{"formula": "MoI₄/Mo(321)", "xc": "detailed balance with unit sticking on optB88-vdW//rev-vdW-DF2", "remark": "the same calculation in rev-vdW-DF2 missed its lab check on binding energies; some starts fell apart, so it may be short-lived", "log10 of the desorption rate constant in s⁻¹ (200 °C)": -52.0, "log10 of the desorption rate constant in s⁻¹ (300 °C)": -39.8, "log10 of the desorption rate constant in s⁻¹ (400 °C)": -31.2}